strontium manganese antimonide SrMnSb<sub>2</sub> (P4/nmm), (1 0 0) surface plane, 4.4 Å thick layer | PBEsol (remark: not the ground state) | average nearest-neighbor distance ⟨d<sub>NN</sub>⟩: 2.822 Å | slab thickness between the outermost nuclei: 3.764 Å | minimum interatomic distance: 2.579 Å
calcium zinc arsenide Ca<sub>3</sub>Zn<sub>2</sub>As<sub>4</sub> (C2/m), (0 1 0) surface plane, 6.2 Å thick layer | r2SCAN | average nearest-neighbor distance ⟨d<sub>NN</sub>⟩: 2.571 Å | slab thickness between the outermost nuclei: 4.517 Å | minimum interatomic distance: 2.339 Å
scandium(II) oxide(11-20) slab (R-3m), 6.6 Å thick layer | r2SCAN | average nearest-neighbor distance ⟨d<sub>NN</sub>⟩: 2.014 Å | slab thickness between the outermost nuclei: 4.981 Å | minimum interatomic distance: 1.985 Å
TaWMo<sub>4</sub> intermetallic (Cmmm), (1 0 0) surface plane, 8.9 Å thick layer | r2SCAN | average nearest-neighbor distance ⟨d<sub>NN</sub>⟩: 2.670 Å | slab thickness between the outermost nuclei: 6.745 Å | minimum interatomic distance: 2.643 Å
Ga<sub>2</sub>BN<sub>2</sub>P(1 0 0) slab (Imm2), 9.6 Å thick layer | HSE06 | average nearest-neighbor distance ⟨d<sub>NN</sub>⟩: 1.740 Å | slab thickness between the outermost nuclei: 8.791 Å | minimum interatomic distance: 1.438 Å
Ti4Fe5Ga (P4/mmm), (101) surface, 8.6 Å film | r2SCAN (remark: doubtful) | average nearest-neighbor distance ⟨d<sub>NN</sub>⟩: 2.521 Å | slab thickness between the outermost nuclei: 8.475 Å | minimum interatomic distance: 2.457 Å
Pt4Pd4Zn (I4/mmm), (110) surface, 17.4 Å film | r2SCAN | average nearest-neighbor distance ⟨d<sub>NN</sub>⟩: 2.697 Å | slab thickness between the outermost nuclei: 15.52 Å | minimum interatomic distance: 2.657 Å
strontium dioxide(1 0 0) slab (Cmcm), 7.7 Å thick layer | HSE06 | average nearest-neighbor distance ⟨d<sub>NN</sub>⟩: 1.801 Å | slab thickness between the outermost nuclei: 6.436 Å | minimum interatomic distance: 1.475 Å
cesium ruthenium oxide Cs<sub>4</sub>RuO<sub>4</sub> (C2/m), (0 1 0) surface plane, 6.6 Å thick layer | HSE06 | average nearest-neighbor distance ⟨d<sub>NN</sub>⟩: 2.282 Å | slab thickness between the outermost nuclei: 4.994 Å | minimum interatomic distance: 1.835 Å
strontium metavanadate(0 1 0) slab (C2/m), 5.4 Å thick layer | r2SCAN | average nearest-neighbor distance ⟨d<sub>NN</sub>⟩: 1.769 Å | slab thickness between the outermost nuclei: 5.235 Å | minimum interatomic distance: 1.603 Å
perovskite NaOsO<sub>3</sub>(1 0 0) slab, 8.0 Å thick layer | r2SCAN | average nearest-neighbor distance ⟨d<sub>NN</sub>⟩: 1.969 Å | slab thickness between the outermost nuclei: 7.468 Å | minimum interatomic distance: 1.772 Å
TeSeF (P-1), sheet, 2 layers | rVV10 | average nearest-neighbor distance ⟨d<sub>NN</sub>⟩: 2.431 Å | vertical distance between the top and bottom atoms: 8.716 Å | average spacing between neighboring layers: 5.269 Å